Calculated properties

Crystal, Case, Method, Remark, Result
α-PbO2-type TiO2 supercell (8 formula units) containing 1 La_Ti and 1 Cl_O substitutional defects, "most stable arrangement identified, cell fully relaxed at 0 GPa", HSE06 on r2SCAN+rVV10 geometries, the same calculation in r2SCAN+rVV10 missed its lab check; the α-PbO2-type cell is partly reconstructed; these methods wrongly put other TiO2 phases below rutile; the α-PbO2-type cell's phonons weren't tested, energy relative to the rutile phase 56.0 meV per formula unit
neutral loss of NH3 on electron ionization of gaseous BCl2(NH3) (products: BCl2⁺ + NH3 + 2 e⁻), -, PBE0-D3(BJ)//ωB97X-D3(BJ), not checked against measurements, thermochemical threshold energy at 0 K 8.61 eV
transition state for diffusion of N into the Si-terminated C54-TiSi2(111) surface, "axes a < b < c, the most weakly bound atom of an adsorbed layer of 4.4 N atoms/nm² (3 per cell), with the others left on the surface, between its most stable site on the surface and that up to 2.15 Å deep", rev-vdW-DF2, the clean surface is partly reconstructed, height of N above the clean surface's top atoms -0.25 Å; distance from N to the nearest Si 1.81 Å; distance from N to the nearest Ti 1.89 Å; distance from N to the nearest other N of the layer 2.73 Å; Bader charge of N -1.60 e
Ru_4 supported on bare W2N(001) with the tetragonal β-Mo2N structure, "lowest-energy structure found, unreacted with the surface", RPBE, "the same calculation in r2SCAN+rVV10 missed its lab check; rests on an intact structure that is metastable against reacting with the surface; the surface is metastable, as it has a lower form", binding energy per atom against isolated adatoms (positive if bound) 0.03 eV; energy to detach one atom as an isolated adatom 0.49 eV; energy per atom relative to the bulk metal 0.83 eV; binding energy per atom against free atoms (positive if bound) 5.15 eV; energy to split into adsorbed clusters of 2 and 2 atoms 1.37 eV